First-principles data

## orthorhombic Co2Si(101)/hexagonal BN(0001)
r2SCAN+rVV10 results
minimum interfacial distance: 2.07 Å
interface dipole (ID): 1.29 eV

## Rh(001)/rock salt-type MgO(001)
r2SCAN+rVV10 with HSE06 band edges results
electron Schottky barrier: 3.67 eV